Sc4AlN5 (C2/m) by MACE-MPA-0 (machine-learned potential) → cell volume per atom 11 Å³/atom
NbSSe (R3m, no. 160), atomically thin sheet, 3 layers thick by DFT-LDA → theoretical bandgap 0.0 eV
gallium(II) selenide (P-6m2, no. 187), atomically thin sheet, 4 layers thick by HSE06@PBE → EA 3.8 eV; vs measured: GaSe (phase not stated): electron affinity = 3.35 eV
Sb2S3 (R-3m) by PBE+D3 → theoretical bandgap 0.3 eV; vs measured: Sb2S3 (orthorhombic, Pnma): band gap = 1.7 eV (300 K)